aqueous [Ru(C₂O₄)(H₂O)₄]⁺/[Ru(C₂O₄)(H₂O)₄] redox couple, ligand, in any protonation state: oxalate by r2SCAN-D4/SMD//B3LYP-D4 with 12 explicit outer waters (remark: the method's mean absolute error on like measurements is 0.30 V) => standard reduction potential vs SHE -0.52 V
aqueous half-reaction [CrF(H2O)5]²⁺ + e⁻ ⇌ [CrF(H2O)5]⁺ by PBE0-D3(BJ)/SMD//B3LYP-D4 with 12 explicit outer waters (remark: the method's mean absolute error on like measurements is 0.19 V) => standard reduction potential vs SHE -0.41 V
the aqueous half-reaction [Ce(OH)4(H2O)2] + H⁺ + e⁻ ⇌ [Ce(OH)3(H2O)3] by PBE0-D3(BJ)/SMD//B3LYP-D4 with 12 explicit outer waters (remark: the method's mean absolute error on like measurements is 0.19 V) => standard reduction potential vs SHE 1.54 V
aqueous half-reaction [VF4(H2O)2]⁻ + e⁻ ⇌ [VF4(H2O)2]²⁻ by ωB97M-V/SMD//B3LYP-D4 with 12 explicit outer waters (remark: the method's mean absolute error on like measurements is 0.19 V) => standard reduction potential vs SHE -1.03 V
the aqueous half-reaction [MoO2(OH)2(H2O)] + e⁻ ⇌ [MoO(OH)4]⁻ by ωB97M-V/C-PCM//B3LYP-D4 with no outer waters and a literature proton hydration energy (remark: the same calculation in ωB97M-V/SMD missed its lab check) => standard reduction potential vs SHE 0.12 V
aqueous half-reaction [Co(NO3)(H2O)5]²⁺ + e⁻ ⇌ [Co(NO3)(H2O)5]⁺, ligand, in any protonation state: nitrate by PBE0-D3(BJ)/SMD//B3LYP-D4 with no outer waters and a literature proton hydration energy (remark: the same calculation in ωB97M-V/SMD missed its lab check; the method's mean absolute error on like measurements is 0.38 V) => standard reduction potential vs SHE 2.68 V
aqueous half-reaction [TeOF5]⁻ + 2 H⁺ + 2 e⁻ ⇌ [TeF5]⁻ + H2O by ωB97M-V/C-PCM//B3LYP-D4 with no outer waters (remark: the same calculation in ωB97M-V/SMD missed its lab check) => standard reduction potential vs SHE 1.32 V
aqueous half-reaction [MoF5(H2O)] + e⁻ ⇌ [MoF5(H2O)]⁻ by r2SCAN-D4/SMD//B3LYP-D4 with no outer waters and a literature proton hydration energy (remark: the same calculation in ωB97M-V/SMD missed its lab check; the method's mean absolute error on like measurements is 0.26 V) => standard reduction potential vs SHE 0.52 V
aqueous half-reaction [CrO3F2]²⁻ + H2O + 3 H⁺ + 3 e⁻ ⇌ [CrF2(OH)3(H2O)]²⁻ by ωB97M-V/SMD//B3LYP-D4 with no outer waters (remark: this method missed its lab check; the method's mean absolute error on like measurements is 0.49 V) => standard reduction potential vs SHE 1.43 V
aqueous half-reaction [MnCl3(H2O)3] + e⁻ ⇌ [MnCl3(H2O)2]⁻ + H2O by PBE0-D3(BJ)/SMD//B3LYP-D4 with 12 explicit outer waters (remark: the method's mean absolute error on like measurements is 0.19 V) => standard reduction potential vs SHE 1.43 V
the aqueous half-reaction [VOCl(H2O)4]⁺ + e⁻ ⇌ [VCl(OH)2(H2O)3] by PBE0-D3(BJ)/SMD//B3LYP-D4 with 12 explicit outer waters (remark: the method's mean absolute error on like measurements is 0.19 V) => standard reduction potential vs SHE 0.36 V
the aqueous half-reaction [Cu(C3H4N2)2(H2O)3]²⁺ + e⁻ ⇌ [Cu(C3H4N2)2]⁺ + 3 H2O, ligand, in any protonation state: imidazole by r2SCAN-D4/SMD//B3LYP-D4 with 12 explicit outer waters (remark: the method's mean absolute error on like measurements is 0.30 V) => standard reduction potential vs SHE 0.14 V